Cd3Zn2Se4Te (Cm), at 2 GPa / HSE06 / length of lattice vector a: 21.87 angstrom / b: 4.223 angstrom / c-axis length: 6.009 angstrom / D_calc: 5.670 g/cm³ / nearest-neighbor distance averaged over all atoms: 2.523 angstrom / minimum first-shell distance around Se: 2.449 angstrom
SnScBa (P4/nmm) / r²SCAN / length of lattice vector a: 5.042 angstrom / c-axis length: 8.085 angstrom / D_calc: 4.863 g/cm³ / nearest-neighbor distance averaged over all atoms: 3.228 angstrom
Sc4GeO8 (C2/m) / r²SCAN / length of lattice vector a: 12.19 angstrom / b: 3.094 angstrom / c-axis length: 9.899 angstrom / D_calc: 4.073 g/cm³ / nearest-neighbor distance averaged over all atoms: 1.967 angstrom / β (conventional cell): 123.8 deg
Mg2Ge3O8 (C2/m) / r²SCAN / length of lattice vector a: 9.916 angstrom / b: 5.691 angstrom / c-axis length: 4.881 angstrom / D_calc: 4.876 g/cm³ / nearest-neighbor distance averaged over all atoms: 1.891 angstrom / β (conventional cell): 102.7 deg
GaMn2Si (Immm) / PBEsol / length of lattice vector a: 3.729 angstrom / b: 3.737 angstrom / c-axis length: 6.854 angstrom / D_calc: 7.221 g/cm³ / nearest-neighbor distance averaged over all atoms: 2.532 angstrom / average distance from Ga to its 12 nearest neighbors: 2.569 angstrom
Zn4BeSeTe4 (Imm2), (100)-plane biaxial strain: +1% / r²SCAN / length of lattice vector a: 4.170 angstrom / b: 4.238 angstrom / c-axis length: 30.00 angstrom / D_calc: 5.386 g/cm³ / nearest-neighbor distance averaged over all atoms: 2.554 angstrom / minimum first-shell distance around Zn: 2.502 angstrom
Cu8NbTaTi2 (C2/m), (010)-plane biaxial strain: +1% / r²SCAN / length of lattice vector a: 8.570 angstrom / b: 5.055 angstrom / c-axis length: 8.568 angstrom / D_calc: 9.072 g/cm³ / nearest-neighbor distance averaged over all atoms: 2.488 angstrom / minimum first-shell distance around Ta: 2.527 angstrom
NiPt3Al8 (Pm-3m) / r²SCAN / length of lattice vector a: 5.840 angstrom / D_calc: 7.168 g/cm³ / nearest-neighbor distance averaged over all atoms: 2.477 angstrom
1T-hafnium disulfide, pressure: 2 GPa / r²SCAN+D3(BJ) / length of lattice vector a: 3.591 angstrom / c-axis length: 5.664 angstrom / D_calc: 6.368 g/cm³ / nearest-neighbor distance averaged over all atoms: 2.523 angstrom / minimum first-shell distance around S: 2.523 angstrom / maximum distance from S to its first-shell neighbors: 2.523 angstrom [experiment: HfS2 (CdI2 type, P-3m1) at ambient pressure: a = 3.632 Å; HfS2 (P-3m1) at ambient pressure: density = 6.03 g/cm³]
Cd3Mg2STe4 (R3m) / HSE06 / length of lattice vector a: 4.504 angstrom / c-axis length: 55.39 angstrom / D_calc: 4.753 g/cm³ / nearest-neighbor distance averaged over all atoms: 2.729 angstrom
SnLiAs (R-3m), (10-10)-plane biaxial strain: -2% / r²SCAN / length of lattice vector a: 4.232 angstrom / c-axis length: 25.55 angstrom / D_calc: 5.128 g/cm³ / nearest-neighbor distance averaged over all atoms: 2.658 angstrom / minimum first-shell distance around Li: 2.599 angstrom / maximum distance from Li to its first-shell neighbors: 2.945 angstrom
PdV (Pmma) / PBEsol / length of lattice vector a: 4.322 angstrom / b: 2.652 angstrom / c-axis length: 4.760 angstrom / D_calc: 9.577 g/cm³ / nearest-neighbor distance averaged over all atoms: 2.643 angstrom